Computed values

Compound; Space group; Method; Remark; E_f [eV atom⁻¹]; measured
Sr2Ca2As2S; I4/mmm; HSE06; -; -1.43; -
stannite Ag2CdGeSe4; -; HSE06; doubtful: it includes the strain energy of another functional's geometry; -0.41; -
Li2ZnGeS4; I-42m; r2SCAN+D3(BJ)-ATM; -; -1.09; -
CaOF; C2/m; r2SCAN+D3(BJ); -; -3.25; -
zirconium palladium silicide ZrPdSi; P-62m; vdW-DF3-opt2; doubtful: it includes the strain energy of another functional's geometry; -0.97; -
silver copper scandium selenide AgCuSc2Se4; I-42m; vdW-DF-cx; -; -0.92; -
Sn2TaSe4Te2; C2/m; PET-OMAD-S (machine-learned potential); -; -0.36; -
CdC2N2Se2; C2/c; LDA; -; 0.27; -
TiWPtAl3 intermetallic; Amm2; PET-OMat-S (machine-learned potential); -; -0.50; -
Ta2WIr; Fm-3m; SevenNet-0 (machine-learned potential); -; -0.39; -
CuIn2PSe2; I-4m2; r2SCAN; -; -0.49; -
PoTeCl2; C2/m; optPBE-vdW; -; -0.52; -
Ca4SeS5; Cm; PET-OMAD-S (machine-learned potential); -; -1.60; -
Hf2V3Co intermetallic; R-3m; PBEsol; -; -0.20; -
lanthanum gallium aluminum germanide La2GaAl2Ge; P-6m2; rev-vdW-DF2; -; -0.69; -
SrCa2PbTe2Se2; P2/m; r2SCAN; -; -1.70; -
VWS2Te2; P-6m2; PBEsol; doubtful: it includes the strain energy of another functional's geometry; -0.49; -
mercury cadmium selenide HgCd4Se5; I-4; r2SCAN; -; -0.66; -
Sr3S2Se; P-3m1; revTPSS; -; -2.24; -
GaB3N4; Pm; PET-MAD-S 1.6 (machine-learned potential); -; -0.87; -
AlAsO4; I-4; PBEsol; -; -1.95; AlAsO4 (P3121): formation enthalpy = -1431.1 kJ/mol (298.15 K)
Cd2GeSn3Se6; C2/m; PET-OMAD-S (machine-learned potential); -; -0.40; -
barium strontium lithium antimonide BaSr3Li4Sb4; C2/m; MS-B86bl; doubtful: it includes the strain energy of another functional's geometry; -0.96; -
magnesium scandium silicide MgScSi2; P4/mmm; AM05; -; -0.39; -
BaCuSn3; I4mm; TM; -; -0.50; -
CaZnAl4 intermetallic; F-43m; HSE06; doubtful: it includes the strain energy of another functional's geometry; -0.02; -
Li6PO5Br; F-43m; BLYP; doubtful: it includes the strain energy of another functional's geometry; -2.29; -
Mg4Co intermetallic; I4/m; AM05; doubtful: it includes the strain energy of another functional's geometry; 0.08; -
HfTi2GeO8; C2/m; OFR2; -; -2.90; -
Al3B2N4Sb; R3m; LDA; doubtful: it includes the strain energy of another functional's geometry; -0.88; -
Mo4S7Te; R3m; PBEsol; -; -0.69; -
V2MnRu2Ir intermetallic; I4/mmm; r2SCAN; not the ground state; -0.39; -